Computed values

- GaNi₃Te₂, 2D sheet, bilayer, one layer rotated by 180°, Te directly above Ni: HSE06+D3(BJ) theoretical energy band gap 0.0 eV
- Al₄Pt₃Ni₃Co₂ (No. 7), 2/2 superlattice: DFT-PBEsol density ρ 10.78 g cm⁻³, avg. NN distance rNN 2.479 Å, a 5.275 Å, b-axis length 5.410 Å, cell length c 10.88 Å, β angle of the conventional unit cell 101.8 °